Computed values

Calculations on an O atom (bonded to 1 In, 1 Ga and 2 Zn; 3.65 Å from the defect) at interstitial H (charge -1; as a hydroxyl; nearest metals Ga at 2.5 Å, Ga at 2.6 Å, Zn at 2.7 Å, Zn at 2.7 Å and Zn at 3.0 Å) in In-Ga-Zn oxide (amorphous, 2:1:2 metal atomic ratio) with DFT (r2SCAN) (remark: such values missed their lab check; a learned potential made the glass; it may ionize in a larger cell; metals trap two of the electrons, and in HSE06 such forms are almost never as stable as charge +1; includes a lasting rearrangement of the glass) yield a ¹⁷O C_Q of 3.84 MHz and a quadrupolar asymmetry of 0.64.

Calculations on SrGeO3 perovskite (I4/mcm, cell relaxed at zero pressure, pseudocubic frame with a ≤ b ≤ c) with DFT (LDA) (remark: the same calculation in r2SCAN+rVV10 missed its lab check; its symmetry isn't settled) yield a frequency of the a-polarised soft phonon of 181 cm-1, a soft-mode frequency along the b axis of 181 cm-1 and a soft-mode wavenumber along c of 188 cm-1.

Calculations on HCOOH(ads) → HCO(ads) + OH(ads) on Ir(211) with rev-vdW-DF2 (remark: not checked against measurements) yield a ΔrE for separately adsorbed species of -0.89 eV.

With r²SCAN+rVV10 with HSE06 band edges, we obtain for substitutional potassium on the tungsten site in 2H-tungsten(IV) selenide (remark: not converged with the cell's size) a (0/-1) acceptor level above the valence band of 0.51 eV and a (0/-1) acceptor level below the conduction band of 0.99 eV.

Calculations on the Zn + Tc system (two neutral atoms in free space) (lowest electronic state found, unrestricted calculation) with scalar-relativistic Hartree-Fock (remark: unlike r2SCAN's) yield a number of excess majority-spin electrons at a distance of 2 Å of 5.

With LAK + Boltzmann transport with a constant mean free path, we obtain for Ga3Lu (Pm-3m) (cell and coordinates from the r²SCAN meta-GGA) (remark: not checked against measurements) a [ρ(B) − ρ(0)]/ρ(0) (orbital, B ⊥ J, mean of three axes, Bλ = 100 T nm) of 1.5 %, a [ρ(B) − ρ(0)]/ρ(0) (orbital, B ⊥ J, mean of three axes, Bλ = 1000 T nm) of 36 %, an ordinary (orbital) longitudinal magnetoresistance averaged over three axes at a field–mean-free-path product of 100 T nm of 1.1 % and an ordinary (orbital) longitudinal magnetoresistance averaged over three axes at a field–mean-free-path product of 1000 T nm of 22 %.

With PBE0-D3(BJ)//ωB97X-D3(BJ), we obtain for the gas-phase dissociative electron attachment e⁻ + Mo(MeCp)(CO)2(NO) → Mo(MeCp)(CO)2 + NO⁻ (remark: not checked against measurements) a thermochemical threshold at 0 K of 3.26 eV.

With transition-state theory on r²SCAN+rVV10, we obtain for MoCl5 adsorbed on a full inhibitor layer of aniline (bound by aniline → C6H6N* + ½ H2; 4.3 per nm²), less one molecule per cell, on bare NiAl(110) (0.92 nm² cell) (remark: not checked against measurements; the inhibitors move aside, over an unknown barrier; with estimated vibrations) an Arrhenius Ea for molecular desorption at 400 °C of 2.51 eV, a log10 of the pre-exponential for desorption of the adsorbed molecule without reaction, in s⁻¹, at 400 °C of 17.8, a common logarithm of k_des in s⁻¹ for the molecularly adsorbed species leaving intact at 250 °C of -6.4, a common logarithm of k_des in s⁻¹ for the molecularly adsorbed species leaving intact at 400 °C of -1.0 and a common logarithm of k_des in s⁻¹ for the molecularly adsorbed species leaving intact at 550 °C of 2.4.

With DFT (r2SCAN), we obtain for substitutional gallium on the niobium site in trigonal LN a nearest-neighbour distance dNN of Ga (neighbour: O), charge +4 of 1.76 Å, a magnitude of the Ga displacement from its lattice site for defect charge +4 of 1.18 Å, a nearest-neighbour distance dNN of Ga (neighbour: O), charge +3 of 1.78 Å, a magnitude of the Ga displacement from its lattice site for defect charge +3 of 0.93 Å, a nearest-neighbour distance dNN of Ga (neighbour: O), charge +2 of 1.81 Å and a magnitude of the Ga displacement from its lattice site for defect charge +2 of 0.66 Å.

With HISS, we obtain for self-trapped holes (a peroxide at charge +2) in amorphous In-Ga-Zn oxide (In:Ga:Zn = 1:1:2) (on atoms within a few Å of an O site at the top of the valence band, originally bonded to Zn at 1.83 Å, Zn at 1.91 Å, Zn at 1.92 Å, Fermi level at the conduction band minimum, against the perfect film) (remark: a learned potential made the glass; not checked against measurements, and a related check on crystals missed; one site in one model) an E_form, charge state +2 of 4.82 eV.

With DFT (r2SCAN), we obtain for a Zn atom (neighbours O at 1.97, 1.99, 2.00 and 2.01 Å; nearest metal Zn at 2.64 Å; 4.08 Å from the defect) at an O vacancy (charge +1; the missing O was bonded to 1 In and 3 Zn; nearest metals In at 1.6 Å, Zn at 2.0 Å, Zn at 2.2 Å, Zn at 2.6 Å and Zn at 3.0 Å) in In-Ga-Zn oxide (amorphous, 5:1:6 metal atomic ratio) (remark: a learned potential made the glass; this form is never the stable one in HSE06) a s-projected atomic spin population (PAW sphere) of 0.002 electrons, a p component of the local spin magnetization in the PAW sphere of 0.002 electrons and a local d spin magnetization in the PAW sphere of 0.002 electrons.

With optB86b-vdW on r²SCAN geometries, we obtain for W dissolved in tantalum disilicide (P6222) (chemical-potential range limited by precipitation of the pure elements or by vacancies forming spontaneously, without other compounds as competing phases) (remark: the same calculation in r2SCAN missed its lab check; this route is in doubt) an equilibrium Ea for Ta-vacancy-assisted diffusion from the ground-state site, Ta-rich of 8.52 eV and a Si-rich equilibrium activation enthalpy of diffusion via V_Ta, with its most stable site as the zero of energy of 7.15 eV.

With r²SCAN+rVV10, we obtain for monoclinic P21/c HfO2 with 6.25% Al substitution on the cation sublattice and, on the O sublattice, 1.56% charge-compensating plus 1.56% uncompensated vacancies (fully relaxed, single Hf30Al2O62 SQS) (remark: not checked against measurements) a relative energy (polar Pca2_1 phase = 0) of -21.5 meV per formula unit.

With rev-vdW-DF2, we obtain for NbBr2(ads) → NbBr(ads) + Br(ads) on Si-terminated NbSi2(10-12) (remark: this method missed its lab check; the surface itself rearranges) an activation energy from the adsorbed reactant of 0.38 eV.

With transition-state theory on rev-vdW-DF2//r²SCAN+rVV10 (no better than guessing on published processes), we obtain for the initial uptake of bis(ethylbenzene)molybdenum after the inhibitor aniline (100 Pa; a full layer wherever it stays) on bare TiN(100) versus amorphous Al2O3 with 7.2 OH per nm² (precursor at 10 Pa) (remark: this method missed its lab check on sticking probabilities; first steps on ideal surfaces, not a film's selectivity; one patch of a glass that a learned potential made; the limits are for a further step that takes 1 s or no time; the slab has a lower form; this approach missed its lab check on selectivity; uptake on TiN(100) may be too low) a lower bound on log10 of the TiN(100):Al2O3 uptake-rate ratio at 250 °C of -32.4, a lower bound on log10 of the TiN(100):Al2O3 uptake-rate ratio at 350 °C of -27.1, a log10 of the TiN(100)/Al2O3 uptake rate ratio, upper limit, at 250 °C of -29.1 and a log10 of the TiN(100)/Al2O3 uptake rate ratio, upper limit, at 350 °C of -22.1.

With rev-vdW-DF2//r²SCAN+rVV10, we obtain for the reaction [C2H3O2]* + AlMe3 → Me* + [C2H3O2]AlMe2* (AlMe3 = trimethylaluminium) at a full inhibitor layer of acetic acid (bound by AcOH → C2H3O2* + ½ H2; 6.7 per nm²) on bare Cu(111) (1.48 nm² cell) (remark: not checked against measurements; the top may be a constrained point on the way into the layer) a ΔE‡ relative to the separated reactants of 0.15 eV.

With LAK on r²SCAN geometries, we obtain for a Zn atom (neighbours O at 1.91, 1.93 and 1.95 Å; nearest metal In at 2.92 Å; 2.03 Å from the defect) at an O vacancy (charge +1; the missing O was bonded to 1 In and 3 Zn; nearest metals Zn at 2.0 Å, In at 2.1 Å, Zn at 2.2 Å, Zn at 2.5 Å and Zn at 3.4 Å) in InGaZnO4 (amorphous) (remark: not checked against measurements; a learned potential made the glass; it may ionize in a larger cell; the isotropic part lacks core polarization; this form is never the stable one in HSE06) a ⁶⁷Zn isotropic hyperfine parameter A_iso of 41.6 MHz, a smallest-magnitude principal value of the ⁶⁷Zn hyperfine tensor of 38.0 MHz, a ⁶⁷Zn hyperfine tensor eigenvalue of second-largest magnitude of 40.1 MHz and a largest-magnitude ⁶⁷Zn A-tensor principal component of 46.6 MHz.

With HSE06 (relaxed in HSE06), we obtain for interstitial H in non-crystalline In-Zn oxide of metal ratio In:Zn = 1:1 (EF = E_CBM, μ = ½E(H2)) (remark: a learned potential made the glass; not checked against measurements) a std. dev. over samples of E_f at the most stable site, charge +1 of 0.13 eV and a sample-to-sample standard deviation of the defect formation energy at the lowest-energy site (q = -1, only hydride configurations counted at q = -1) of 0.22 eV.

Calculations on the gas-phase ion-pair formation e⁻ + GaCl(PH3) → GaCl⁻ + PH3⁺ + e⁻ with r²SCAN-D4//ωB97X-D3(BJ) (remark: not checked against measurements) yield a thermochemical threshold at 0 K of 9.51 eV.

Calculations on a Zn atom (neighbours O at 1.89, 1.92 and 1.96 Å; nearest metal Zn at 2.75 Å; 1.67 Å from the defect) at an O vacancy (charge +1; the missing O was bonded to 1 In and 3 Zn; nearest metals Zn at 1.3 Å, Zn at 1.7 Å, Zn at 2.3 Å, In at 2.6 Å and Zn at 3.3 Å) in amorphous indium zinc oxide with an atomic In:Zn ratio of 1:5 with DFT (r2SCAN) (remark: not checked against measurements; a learned potential made the glass; it may ionize in a larger cell; the isotropic part lacks core polarization; this form is never the stable one in HSE06) yield a ⁶⁷Zn isotropic hyperfine parameter A_iso of 187 MHz, a smallest-magnitude principal value of the ⁶⁷Zn hyperfine tensor of 177 MHz, a ⁶⁷Zn hyperfine tensor eigenvalue of second-largest magnitude of 178 MHz and a largest-magnitude ⁶⁷Zn A-tensor principal component of 207 MHz.

With LAK on r²SCAN geometries, we obtain for an O atom (bonded to 3 In at 2.11 to 2.21 Å) in In-Ga-Zn oxide (amorphous, 5:1:3 metal atomic ratio) (defect-free, melt-quenched sample 1) (remark: such values missed their lab check; a learned potential made the glass) a ¹⁷O C_Q of -3.31 MHz.

Calculations on chlorine at a substitutional site in elemental silicon-I (lowest-energy configuration for each charge state) with hybrid DFT (HSE06) (remark: the spin is unsure) yield a (+1/0) donor level above the valence band of 0.76 eV, a shift per unit pressure of the (+1/0) defect level measured from the valence band edge, ET − EV of 9 meV/GPa and a pressure coefficient of the depth of the (+1/0) charge transition level below the conduction band edge of -26 meV/GPa.

With r²SCAN on r²SCAN+rVV10 geometries, we obtain for an O atom (bonded to 2 H, and to Al of the surface) of intact adsorbed H2O on clean α-Al2O3(0001) (adsorption density 0.73 nm⁻²) a Q_Bader of O (ground state) of -1.33 e, a Bader charge of O with the core hole (hole charge included) of -1.04 e and a number of electrons gained by the adsorbate on core-hole formation from Bader analysis, which overestimates the charge transfer of 0.17.

With HSE06 on r²SCAN geometries, we obtain for a Zn atom (neighbours O at 1.85, 1.91 and 2.02 Å; H at 1.76 Å; nearest metal Zn at 2.85 Å; 1.76 Å from the defect) at interstitial H (charge 0; as H on metal; nearest metals Zn at 1.8 Å, Zn at 1.8 Å, Ga at 2.4 Å, Ga at 2.7 Å and Zn at 3.0 Å) in In-Ga-Zn oxide (amorphous, 1:3:6 metal atomic ratio) (remark: a learned potential made the glass; the structure isn't a minimum in HSE06; this form is never the stable one in HSE06) a s-projected atomic spin population (PAW sphere) of -0.011 electrons, a p component of the local spin magnetization in the PAW sphere of 0.016 electrons and a local d spin magnetization in the PAW sphere of 0.052 electrons.

Calculations on the gas-phase dissociative ionization e⁻ + AsOI → AsO⁺ + I + 2 e⁻ with CCSD(T)//ωB97X-D3(BJ) (remark: not checked against measurements) yield a thermochemical threshold at 0 K of 10.37 eV.

With B2GP-PLYP-D3(BJ)//ωB97X-D3(BJ), we obtain for the gas-phase dissociative ionization e⁻ + W(tBu)Cl5 → WCl5⁺ + tBu + 2 e⁻ (remark: not checked against measurements) a thermochemical threshold at 0 K of 9.28 eV.

With r²SCAN with semicore states, we obtain for an O atom (bonded to 4 In at 2.10 to 2.45 Å) in In-Ga-Zn oxide (amorphous, 10:1:1 metal atomic ratio) (defect-free, melt-quenched sample 4) (remark: such values missed their lab check; a learned potential made the glass) a ¹⁷O C_Q of 2.50 MHz.

Calculations on a (01-11)-oriented surface of Al3Ni2 (P-3m1) (outer planes as cut: Al/Ni/Al/Al at depths of 0.0/0.5/0.9/1.9 Å, axes: 4.0 × 4.0 × 4.9 Å) with rev-vdW-DF2 (remark: not checked against measurements) yield a WF of 4.62 eV.

Calculations on B2Ru3Y (P6/mmm) (cell and coordinates from the r²SCAN meta-GGA) with LAK yield a ballistic-limit conductance per cross-sectional area, current crossing the (0001) plane of 0.780 ×10¹⁵ S/m², a ballistic-limit conductance per cross-sectional area, current crossing the (10-10) plane of 0.592 ×10¹⁵ S/m², a ballistic-limit conductance per cross-sectional area, current crossing the (11-20) plane of 0.594 ×10¹⁵ S/m² and a ballistic-limit conductance per cross-sectional area, current crossing the (10-11) plane of 0.741 ×10¹⁵ S/m².

With scalar-relativistic LDA, we obtain for the He + Xe system (two neutral atoms in free space) (lowest-energy state found, zero impact parameter, as a function of c.m. collision energy) (remark: the same calculation in r2SCAN missed its lab check on noble gases' repulsion below 80 eV) a r_min at 1000 eV of 0.2923 Å and a r_min at 3000 eV of 0.1683 Å.

With unimolecular rate theory on ωB97M(2)//PBE0-D3(BJ), we obtain for gaseous Al(N(CH3)2)2I (at 10 Pa with 100 Pa N2 as the bath gas) (remark: the same calculation in ωB97M-V missed its lab check on main-group rates) a log₁₀ of the overall single-step unimolecular decomposition rate (s⁻¹) at 100 °C of -11.7, a log₁₀ of the overall single-step unimolecular decomposition rate (s⁻¹) at 200 °C of -6.4, a log₁₀ of the overall single-step unimolecular decomposition rate (s⁻¹) at 300 °C of -2.9, a log₁₀ of the overall single-step unimolecular decomposition rate (s⁻¹) at 400 °C of -0.4 and a temperature at which the total single-step unimolecular decomposition rate constant reaches 0.01 s⁻¹ of 330 °C.

Calculations on the gas-phase reaction CH3CH2OH + cyclo[NHSiH2NHSiH2] → CH3CH2OSiH2NHSiH2NH2 (second reactant: a molecular model of a silazane ring of two Si; surface modeled: silicon nitride) with transition-state theory with Eckart tunneling on r²SCAN-D4//ωB97X-D3(BJ) (remark: not checked against measurements; a structure keeps a stray imaginary mode) yield a log₁₀[k∞(100 °C)/(cm³ molec⁻¹ s⁻¹)] of -18.4, a log₁₀[k∞(200 °C)/(cm³ molec⁻¹ s⁻¹)] of -17.8, a log₁₀[k∞(300 °C)/(cm³ molec⁻¹ s⁻¹)] of -17.3 and a log₁₀[k∞(400 °C)/(cm³ molec⁻¹ s⁻¹)] of -16.9.